Calculated properties

bare TiO2(101) (anatase), reaction Ta(NMe2)5 → Ta(NMe2)4* + NMe2* (dissociative adsorption), A = 1.16 nm² per surface cell
functional: r2SCAN+rVV10
length of the newly formed Ta-O bond in the product: 2.06 angstrom
length of the newly formed N-Ti bond in the product: 1.91 angstrom